Calculated properties

Within optPBE-vdW, TaNb7C4 (P-1) (far pair) is found to have a DOS near E_F (about ±0.4 eV) of 0.462 states/eV per atom.
a SnGe2Se2Te(110) slab (Cmc21, no. 36) (17.1 Å film) was studied in HLE17, where its theoretical bandgap energy equals 1.29 eV.
Within HSE06, the Ir_Pt defect (next to 3 Pt and 3 Te) in mitrofanovite Pt3Te4 (1 in 12) is found to have a DOS near E_F (about ±0.4 eV) of 0.278 states/eV per atom.
Within r²SCAN, the P_As defect (4-fold site) in SrNiAs2 (strontium nickel arsenide) (C2/c, no. 15) (1 in 16) is found to have a substitution energy E_sub of -0.12 eV.
Within r²SCAN, Sr2Ag2ZrSe4S (Cm) is found to have a volume per atom of 24.9 Å³ per atom.
Within r²SCAN, a neutral Zn vacancy (site 2 of 4) in HfZr3Zn8 (P3m1) (36-atom cell) is found to have a largest displacement of a host atom of 0.157 Å.
The Be_Cu defect in Sr2CuO3 (strontium copper oxide) (Immm, no. 71) (1 in 5) was studied in r²SCAN, where its lattice parameter a equals 3.493 Å, its b equals 4.006 Å, its length of lattice vector c equals 12.42 Å, its ⟨d_NN⟩ (dopant site, 4-fold coordination) equals 1.887 Å and its ΔV_atom/V_atom equals 0.062 %.
Within MACE-MPA-0 (machine-learned potential), a RbSbO2(001) slab (C2/c, no. 15) (7.0 Å film) is found to have a surface formation energy of 0.27 J m⁻².
A (101)-oriented surface of Mg-Sc-Ir compound MgSc5Ir4 (P4/mmm, no. 123) (12.3 Å film) was studied in HSEsol, where its theoretical bandgap energy equals 0.00 eV.
Ga2S5 (gallium sulfide) (I4/m, no. 87) was studied in LC-ωPBE, where its theoretical bandgap energy equals 7.36 eV.
Sr2CaNbO6 (P21/c) was studied in BEEF-vdW, where its DOS near E_F (about ±0.4 eV) equals 1.013 states/eV per atom.
Within r²SCAN+D3(BJ), a 2D sheet of W2S3Te (C2/m, no. 12) (4 layers) is found to have a cleavage energy of 0.50 J m⁻².